{"compound": "zincblende AsGa(110) slab", "system": "8.2 Å film", "method": "PBE", "mean distance to the nearest neighbour [Å]": 2.479, "distance between the film's outermost nuclei [Å]": 6.636, "shortest distance between two atoms [Å]": 2.466}
{"compound": "Pb2SSe", "space_group": "Pmn21", "system": "(100) surface, 8.6 Å film", "method": "PBEsol", "mean distance to the nearest neighbour [Å]": 2.781, "distance between the film's outermost nuclei [Å]": 6.434, "shortest distance between two atoms [Å]": 2.727}
{"compound": "rhombohedral LuNaS2(11-20) slab", "space_group": "R-3m, rhombohedral", "system": "5.8 Å film", "method": "r2SCAN", "mean distance to the nearest neighbour [Å]": 2.642, "distance between the film's outermost nuclei [Å]": 3.958, "shortest distance between two atoms [Å]": 2.544}
{"compound": "monoclinic ordered In0.25Ga0.25Al0.5Sb(010) slab", "space_group": "Cm, monoclinic", "system": "6.6 Å film", "method": "PBEsol", "mean distance to the nearest neighbour [Å]": 2.679, "distance between the film's outermost nuclei [Å]": 5.114, "shortest distance between two atoms [Å]": 2.631}
{"compound": "monoclinic MoReS2Se2", "space_group": "Cm, monoclinic", "system": "nanosheet, 2 layers", "method": "PBE+D3(BJ)", "mean distance to the nearest neighbour [Å]": 2.429, "height between the outermost atoms [Å]": 9.641, "mean spacing of the layers [Å]": 6.214}
{"compound": "monoclinic ordered Hf0.5Zr0.5O2(010) slab", "space_group": "Pc, monoclinic", "system": "15.9 Å film", "method": "PBE", "mean distance to the nearest neighbour [Å]": 2.035, "distance between the film's outermost nuclei [Å]": 15.46, "shortest distance between two atoms [Å]": 1.985}
{"compound": "Ga3P2As", "space_group": "Imm2", "system": "(010) surface, 11.7 Å film", "method": "PBEsol", "mean distance to the nearest neighbour [Å]": 2.356, "distance between the film's outermost nuclei [Å]": 10.18, "shortest distance between two atoms [Å]": 2.329}
{"compound": "2H-GaP(11-20) slab", "system": "7.6 Å film", "method": "LDA", "mean distance to the nearest neighbour [Å]": 2.299, "distance between the film's outermost nuclei [Å]": 6.060, "shortest distance between two atoms [Å]": 2.277}
{"compound": "orthorhombic MoReS2Te2(110) slab", "space_group": "Imm2, orthorhombic", "system": "10.1 Å film", "method": "PBEsol", "mean distance to the nearest neighbour [Å]": 2.450, "distance between the film's outermost nuclei [Å]": 9.137, "shortest distance between two atoms [Å]": 2.272}
{"compound": "orthorhombic AuCuSn2(010) slab", "space_group": "Imm2, orthorhombic", "system": "5.2 Å film", "method": "PBEsol", "mean distance to the nearest neighbour [Å]": 2.647, "distance between the film's outermost nuclei [Å]": 4.768, "shortest distance between two atoms [Å]": 2.437}
{"compound": "monoclinic GeSiTi(001) slab", "space_group": "C2/c, monoclinic", "system": "8.7 Å film", "method": "PBE", "mean distance to the nearest neighbour [Å]": 2.537, "distance between the film's outermost nuclei [Å]": 6.971, "shortest distance between two atoms [Å]": 2.445}
{"compound": "monoclinic AgAu2Pt3(100) slab", "space_group": "C2, monoclinic", "system": "9.3 Å film", "method": "r2SCAN", "mean distance to the nearest neighbour [Å]": 2.760, "distance between the film's outermost nuclei [Å]": 7.395, "shortest distance between two atoms [Å]": 2.663}
{"compound": "Ga3TeSe2", "system": "sheet", "method": "PBE", "mean distance to the nearest neighbour [Å]": 2.518, "height between the outermost atoms [Å]": 5.188, "lattice constant a [Å]": 6.789, "mean distance from Se to its 3 nearest neighbours [Å]": 2.506, "mean distance from Te to its 3 nearest neighbours [Å]": 2.691}
{"compound": "monoclinic CuP2(001) slab", "space_group": "P21/c, monoclinic", "system": "3.5 Å film", "method": "PBE", "mean distance to the nearest neighbour [Å]": 2.210, "distance between the film's outermost nuclei [Å]": 1.725, "shortest distance between two atoms [Å]": 2.153}
{"compound": "Ti", "system": "thin (11-20)-oriented layer, about 7 Å thick, with Al for the outermost Ti", "method": "PBEsol", "mean distance to the nearest neighbour [Å]": 2.762, "height between the outermost atoms [Å]": 5.760, "distance from a replaced site to the nearest atom of the rest of the film [Å]": 2.741}
{"compound": "orthorhombic CoCuNi(100) slab", "space_group": "Imm2, orthorhombic", "system": "4.9 Å film", "method": "PBEsol", "mean distance to the nearest neighbour [Å]": 2.355, "distance between the film's outermost nuclei [Å]": 3.790, "shortest distance between two atoms [Å]": 2.292}
{"compound": "BaSr3F4I4", "system": "sheet", "method": "PBEsol", "mean distance to the nearest neighbour [Å]": 2.798, "height between the outermost atoms [Å]": 6.037, "lattice constant a [Å]": 6.007, "mean distance from Sr to its 4 nearest neighbours [Å]": 2.487}
{"compound": "orthorhombic Br2Pb", "space_group": "Cmce, orthorhombic", "system": "nanosheet, 4 layers", "method": "rev-vdW-DF2", "mean distance to the nearest neighbour [Å]": 3.056, "height between the outermost atoms [Å]": 22.83, "mean spacing of the layers [Å]": 6.479}
{"compound": "alpha-Ga2O3(0001) slab", "space_group": "R-3c, rhombohedral", "system": "9.0 Å film", "method": "r2SCAN", "mean distance to the nearest neighbour [Å]": 1.878, "distance between the film's outermost nuclei [Å]": 6.953, "shortest distance between two atoms [Å]": 1.779}
{"compound": "AuCu3-type ScIn3", "space_group": "Pm-3m", "system": "(111) surface, 7.7 Å film", "method": "PBEsol", "mean distance to the nearest neighbour [Å]": 3.088, "distance between the film's outermost nuclei [Å]": 5.463, "shortest distance between two atoms [Å]": 3.020}
{"compound": "monoclinic AlBNP(010) slab", "space_group": "Cm, monoclinic", "system": "4.6 Å film", "method": "PBEsol", "mean distance to the nearest neighbour [Å]": 1.695, "distance between the film's outermost nuclei [Å]": 3.980, "shortest distance between two atoms [Å]": 1.434}
{"compound": "tetragonal Fe2NiRu(110) slab", "space_group": "P4/mmm, tetragonal", "system": "4.2 Å film", "method": "PBE", "mean distance to the nearest neighbour [Å]": 2.446, "distance between the film's outermost nuclei [Å]": 2.310, "shortest distance between two atoms [Å]": 2.430}
{"compound": "orthorhombic ordered InP0.4As0.4Sb0.2(100) slab", "space_group": "Imm2, orthorhombic", "system": "8.7 Å film", "method": "PBE", "mean distance to the nearest neighbour [Å]": 2.621, "distance between the film's outermost nuclei [Å]": 7.705, "shortest distance between two atoms [Å]": 2.549}
{"compound": "monoclinic O7Sc2SiTi(010) slab", "space_group": "Cm, monoclinic", "system": "13.0 Å film", "method": "PBEsol", "mean distance to the nearest neighbour [Å]": 1.773, "distance between the film's outermost nuclei [Å]": 11.98, "shortest distance between two atoms [Å]": 1.624}
{"compound": "InAlN2", "space_group": "Pmc21", "system": "(010) surface, 17.3 Å film", "method": "PBEsol", "mean distance to the nearest neighbour [Å]": 1.949, "distance between the film's outermost nuclei [Å]": 15.12, "shortest distance between two atoms [Å]": 1.885}
{"compound": "orthorhombic CN4Si2(100) slab", "space_group": "Aea2, orthorhombic", "system": "8.3 Å film", "method": "PBEsol", "mean distance to the nearest neighbour [Å]": 1.478, "distance between the film's outermost nuclei [Å]": 6.791, "shortest distance between two atoms [Å]": 1.199}
{"compound": "tetragonal CMo2NTi2(100) slab", "space_group": "I-4m2, tetragonal", "system": "4.2 Å film", "method": "PBEsol", "mean distance to the nearest neighbour [Å]": 2.014, "distance between the film's outermost nuclei [Å]": 2.753, "shortest distance between two atoms [Å]": 1.996}
{"compound": "rhombohedral ordered InP0.5Sb0.5(11-20) slab", "space_group": "R3m, rhombohedral", "system": "6.6 Å film", "method": "PBEsol", "mean distance to the nearest neighbour [Å]": 2.607, "distance between the film's outermost nuclei [Å]": 5.200, "shortest distance between two atoms [Å]": 2.513}
{"compound": "Hf2Te3S3", "space_group": "Pm", "system": "sheet, 2 layers", "method": "PBE+D3(BJ)", "mean distance to the nearest neighbour [Å]": 2.561, "height between the outermost atoms [Å]": 15.93, "mean spacing of the layers [Å]": 9.444}
{"compound": "Ti2PdZn", "space_group": "P4/mmm", "system": "(110) surface, 9.0 Å film", "method": "PBEsol", "mean distance to the nearest neighbour [Å]": 2.680, "distance between the film's outermost nuclei [Å]": 7.521, "shortest distance between two atoms [Å]": 2.621}
{"compound": "monoclinic Cl6RhTi", "space_group": "C2, monoclinic", "system": "nanosheet, 1 layer", "method": "PBE+D3(BJ)", "remark": "doubtful: the cell's symmetry or starting geometry may have kept it from a lower structure", "mean distance to the nearest neighbour [Å]": 2.374, "height between the outermost atoms [Å]": 2.733, "lattice constant a [Å]": 6.057}
{"compound": "ScNi2Si2", "space_group": "I4/mmm", "system": "(100) surface, 7.6 Å film", "method": "PBE", "mean distance to the nearest neighbour [Å]": 2.357, "distance between the film's outermost nuclei [Å]": 6.088, "shortest distance between two atoms [Å]": 2.231}